Simulation summary

Task: estimate the rev-vdW-DF2 result for HI on the Ru(0001) surface at a cod precoverage of 1.3 molecules nm⁻² (1.59 nm² cell, cod: 1,5-cyclooctadiene).
Answer: shortest I-Ru distance (adsorbate I, surface Ru) 2.71 Å and adsorbate I–H bond length 1.78 Å